First-principles data

At the r2SCAN level, Sc3GaN4 (Pm-3m, cubic) shows a ΔH_mix relative to ScN (Fm-3m) and GaN (Fm-3m) of 65.92 meV/atom.
At the r2SCAN level, ScGa3N4 (Pm-3m) shows a ΔH_mix relative to ScN (Fm-3m) and GaN (Fm-3m) of 84.06 meV/atom.